Compound & Case & Functional & Remark & Co-adsorption energy of both molecules before reaction (negative if bound) [eV] & Reaction energy (from the separated reactants to the separated products) [eV] & Reaction energy (from the separated reactants to the adsorbed products, before desorption) [eV] \\
\hline
bare α-quartz SiO2(0001), closed by siloxane bridges & etch step (*O)4Si + HF(g) + HF(g) → (*O)3SiF + *OH + HF(g) (HF breaking the Si-O back bond, with a second HF as the proton's relay), 1.44 nm² cell & rev-vdW-DF2//r2SCAN+rVV10 & not checked against measurements & -0.62 & -1.03 & -0.69 \\